DFT results

Within HSE, V_O plus 2 N replacing 2 neighboring O, near the a-SiO2/a-InGaZnO4 heterointerface (in the amorphous InGaZnO4, 2.2 Å away from interface 1) (remark: one site in one model; this method missed its lab check) is found to have a thermodynamic transition level ε(+2/+1) relative to the valence band maximum of amorphous InGaZnO4 of 1.33 eV.